First-principles data

SrCuSbF (P4/nmm) by PBEsol -> theoretical electronic band gap 0.0 eV
Ba2OI2 (Ibam) by r²SCAN+rVV10 -> crystallographic density D$_x$ 5.10 g cm⁻³, decomposition energy ΔE$_d$ (compound minus competing phases) -40 meV per atom, cohesive energy of the solid 4.55 eV/atom